CaSrZr2O6 (Amm2) | PBE0@PBE | calculated band gap: 6.19 eV
CdMn2SnO6 (cadmium manganese tin oxide) (R3), in the unit cell of CoMn2SnO6 | AM05 | density of states within about 0.2 eV of the Fermi level: 0.359 states/eV per atom | spin polarisation near the Fermi level: 98.37 % | largest spin moment on one atom: 3.852 μB
CaCd2As2 (calcium cadmium arsenide) (P-3m1), +1.5% (0001) biaxial strain | WC | calculated smallest direct gap: 0.267 eV
ZrVS4, sheet | GGA-PBEsol | mean distance to the nearest neighbour: 2.403 Å | height between the outermost atoms: 2.977 Å | lattice constant a: 3.407 Å | lattice constant b: 5.918 Å | mean distance from the Zr site to its 6 nearest neighbours: 2.518 Å